Relaxed structures from a DFT study of Ruddlesden-Popper Ca4Zr3O10; (001) film at -2% biaxial strain

They can include metastable forms, forms that only their symmetry keeps from distorting, and reference structures, such as a clean host or a free molecule. Many lattices were held, and may come from another functional. Learned potentials proposed many of the starting structures, and made any amorphous part.

A crystal, started in the Ruddlesden–Popper n = 3 structure (Ca4Zr3O10), relaxed in PBEsol while clamped as a (001) film:
{"group": "P2_1/c", "cell": {"a": 14.372, "b": 5.565, "c": 5.565, "beta": 100.53}, "sites": [["Ca", "4e", 0.1424, 0.0088, 0.0199], ["Ca", "4e", 0.4181, 0.0124, 0.2448], ["O", "4e", 0.033, 0.1938, 0.2098], ["O", "4e", 0.1423, 0.6044, 0.1075], ["O", "4e", 0.256, 0.1889, 0.3083], ["O", "4e", 0.316, 0.6912, 0.456], ["O", "4e", 0.4281, 0.0923, 0.6642], ["Zr", "2c", 0, 0, 0.5], ["Zr", "4e", 0.2862, 0.5018, 0.1353]]}

A crystal, started in the Ruddlesden–Popper n = 3 structure (Ca4Zr3O10), relaxed in r2SCAN+rVV10 while clamped as a (001) film:
{"group": "P2_1/c", "cell": {"a": 14.413, "b": 5.576, "c": 5.576, "beta": 100.52}, "sites": [["Ca", "4e", 0.1424, 0.0092, 0.0196], ["Ca", "4e", 0.4181, 0.0119, 0.244], ["O", "4e", 0.0328, 0.1938, 0.2098], ["O", "4e", 0.1422, 0.6042, 0.1069], ["O", "4e", 0.2559, 0.1896, 0.3094], ["O", "4e", 0.3153, 0.691, 0.456], ["O", "4e", 0.428, 0.0907, 0.6662], ["Zr", "2c", 0, 0, 0.5], ["Zr", "4e", 0.2859, 0.502, 0.1351]]}

A crystal, started in the Ruddlesden–Popper n = 3 structure (Ca4Zr3O10), relaxed in LDA while clamped as a (001) film:
{"group": "P2_1/c", "cell": {"a": 14.227, "b": 5.515, "c": 5.515, "beta": 100.46}, "sites": [["Ca", "4e", 0.1427, 0.0105, 0.0171], ["Ca", "4e", 0.4184, 0.0119, 0.2453], ["O", "4e", 0.0345, 0.1941, 0.2106], ["O", "4e", 0.1423, 0.6082, 0.1085], ["O", "4e", 0.2551, 0.1886, 0.3068], ["O", "4e", 0.317, 0.6902, 0.4565], ["O", "4e", 0.4284, 0.0945, 0.662], ["Zr", "2c", 0, 0, 0.5], ["Zr", "4e", 0.2861, 0.5022, 0.1341]]}
